First-principles data

We ran SevenNet-0 (machine-learned potential) on the Ca-Hf-Zr-Ir compound CaHfZrIr₂ [I4̄m2] and found that its energy of mixing from CaHf2Ir2 and CaZr2Ir2 in the I4/mmm structure is 1.262 meV/atom.